Calculated properties

According to PBEsol on HSE06 geometries, an Oᵢ center in α-aluminum(III) oxide (charge -1, spin 1/2, about C2 symmetry, nucleus: Al with 6 O at 1.82 to 2.02 Å, 3.95 Å from the atom with the most spin, mean of 2 alike) (remark: this charge is never the stable one) has a quadrupole coupling constant CQ(²⁷Al) of -8.48 MHz and a net unpaired spin inside the atomic Voronoi polyhedron of 0.004 electrons.